DFT results

crystal, system, functional, smallest of the three oxygen vibration frequencies in the rigid-lattice approximation [cm⁻¹], vibrational wavenumber of O in the frozen host (intermediate mode of three) [cm⁻¹], highest of the three O normal-mode frequencies in a rigid host [cm⁻¹]
subsurface interstitial O under the Al/Ru-terminated RuAl(110) surface, "the most weakly bound atom of an adsorbed layer of 10.5 O atoms/nm² (8 per cell), with the others left on the surface, most stable site 2.15 to 4.3 Å deep", rev-vdW-DF2, 241, 384, 641